| Formula | Symmetry | Theory | Result | expt. |
|---|---|---|---|---|
| Hg3Tl2Te4 | C2/c | revTPSS | enthalpy of formation -0.18 eV/atom | - |
| InCdCsTe3 | C2/c | optB88-vdW | calculated smallest valence-to-conduction band separation at the same k-point 1.15 eV | band gap 1.78 eV (direct) |